| crystal | case | functional | remark | result |
|---|---|---|---|---|
| non-crystalline InGaZnO4 formed by cooling at 270 kelvin per picosecond | O atom (bonded to 3 In and 1 Zn; 2.57 Å from the defect) at an O vacancy (charge +2; the missing O was bonded to 1 In, 1 Ga and 2 Zn; nearest metals Zn at 1.6 Å, In at 2.3 Å, Zn at 2.3 Å, Ga at 2.7 Å and In at 3.4 Å) | HSE06 on r2SCAN geometries | such values missed their lab check; a learned potential made the glass | C_Q(¹⁷O) 2.86 MHz |
| amorphous SiO2 film surface with an areal OH density of 4.1/nm² | reaction [C2H2N3]* + MoO2Cl2 → Cl* + [C2H2N3]MoO2Cl at a full inhibitor layer of 1,2,4-triazole (bound by triazole + OH* → C2H2N3* + H2O; 3.4 per nm²), 1.45 nm² supercell, gas pressure 10 Pa | transition-state theory on ωB97M-V//r2SCAN+rVV10 | not checked against measurements; from a constrained structure, not a true saddle; one patch of a glass that a learned potential made; the slab has a lower form; with estimated vibrations | log10(r_net / s⁻¹) per site at 250 °C, competing reactions neglected -8.3; log10(r_net / s⁻¹) per site at 400 °C, competing reactions neglected -6.5; log10(r_net / s⁻¹) per site at 550 °C, competing reactions neglected -5.3 |